compound	method	remark	result
PrSF(001) with a MgF₂(100) overlayer	r²SCAN+rVV10 with HSE06 band edges	4f levels left out	valence offset (film less substrate) -4.73 eV; conduction offset (film less substrate) 2.82 eV
P-6m2 InSe(0001) on F-43m InP(111)A, fit 2	r²SCAN+rVV10	-	work of separation 0.401 J/m²; shortest distance across 3.05 Å; interface dipole 0.163 eV
RuAl₂(001) with an Y₂SiO₅(111̄) overlayer	r²SCAN+rVV10 with HSE06 band edges	-	valence offset (film less substrate) -4.33 eV; conduction offset (film less substrate) 1.63 eV
LaOCl(001) deposited on ThOS(001)	r²SCAN+rVV10	-	work of separation 0.914 J/m²; shortest distance across 3.03 Å; interface dipole -0.220 eV
ScPt(110)/tetragonal PbTiO₃(100)	r²SCAN+rVV10 with HSE06 band edges	this method failed a lab check: a barrier's change between two metals on one substrate	electron barrier 0.281 eV; hole barrier 2.58 eV
monolayer ZrS3 on ZrN(100)	r²SCAN+rVV10 with HSE06 band edges	the sheet didn't stay whole; this method failed a lab check: a barrier's change between two contacts, against spectra	electron barrier 0.328 eV; hole barrier 1.70 eV
WSeTe on Mo0.75W0.25S2	HSE06 with r²SCAN's spin-orbit shift	-	calculated lower sheet's gap 2.06 eV; calculated upper sheet's gap 1.49 eV
NiSi(011) deposited on CaH₂(100)	r²SCAN+rVV10	-	shortest distance across 1.58 Å; interface dipole 1.46 eV
Ca₄As₂O(001) deposited on monoclinic HfO₂(111̄)	r²SCAN+rVV10	-	work of separation 0.865 J/m²; shortest distance across 2.32 Å; interface dipole -0.400 eV
Pt(111)/La₂SiO₅(010), lattice match 2	r²SCAN+rVV10 with HSE06 band edges	this method failed a lab check: a barrier's change between two metals on one substrate	electron barrier 4.06 eV; hole barrier 2.18 eV
AlF₃(0001) deposited on PtS₂(0001)	r²SCAN+rVV10	-	work of separation 0.179 J/m²; shortest distance across 2.94 Å; interface dipole 0.113 eV
R32 Ga7Te10(01-12) on F-43m ZnSe(110)	r²SCAN+rVV10 with HSE06 band edges	-	valence offset (film less substrate) 0.826 eV; conduction offset (film less substrate) -0.0285 eV
Au(111)/YAlO₃(100)	r²SCAN+rVV10 with HSE06 band edges	this method failed a lab check: a barrier's change between two metals on one substrate	electron barrier 3.73 eV; hole barrier 3.62 eV
1T-TaS₂/1L PdS₂	r²SCAN+rVV10 with HSE06 band edges	this method failed a lab check: a barrier's change between two contacts, against spectra	electron barrier 1.16 eV; hole barrier 1.08 eV
Ag₃Sn(100) deposited on RhSi(111), lattice match 2	r²SCAN+rVV10	-	work of separation 2.31 J/m²; shortest distance across 2.47 Å; contact potential -0.496 eV
R-3c CaCO3(10-14) on Cmcm Ta3N5(001)	r²SCAN+rVV10	-	work of separation 1.15 J/m²; shortest distance across 2.13 Å; interface dipole -0.290 eV
Cu₂O(111) covered by Cu(001)	r²SCAN+rVV10	this method failed a lab check: a work of adhesion's change between two substrates	work of separation 2.27 J/m²; work of adhesion (at most twice the metal's surface energy) 2.27 J/m²; contact angle 82.8 degrees
Na₂HgO₂(001) with a NaTlO₂(101̄4) overlayer	r²SCAN+rVV10 with HSE06 band edges	-	valence offset (film less substrate) -0.0588 eV; conduction offset (film less substrate) -1.02 eV
Ni₃P(101) deposited on ScAlO₃(110)	r²SCAN+rVV10	-	shortest distance across 1.64 Å; interface dipole 1.40 eV
ScOBr/BiTeBr heterobilayer	r²SCAN+rVV10	-	binding energy 8.82 meV/Å²; spacing 3.47 Å; interface dipole -0.00587 eV
Fm-3m CaS(100) on P-3m1 Pr2O2S(0001), fit 2	r²SCAN+rVV10	-	work of separation 0.671 J/m²; shortest distance across 2.39 Å; interface dipole 0.0554 eV
KTaO₃/SrSn₀.₅Ti₀.₅O₃ on a (001) SrTiO₃ substrate	a dielectric-dependent hybrid+SOC	-	hole barrier from the first layer into the second 0.121 eV; calculated first layer's gap 3.85 eV; calculated second layer's gap 5.31 eV
Zr₃O(0001) deposited on V₃Si(111)	r²SCAN+rVV10	-	work of separation 4.39 J/m²; shortest distance across 2.61 Å; contact potential 0.281 eV
C2/c Ta2O5(110) on I4/mmm Ba4Sb2O(001)	r²SCAN+rVV10 with HSE06 band edges	-	valence offset (film less substrate) -4.13 eV; conduction offset (film less substrate) -0.402 eV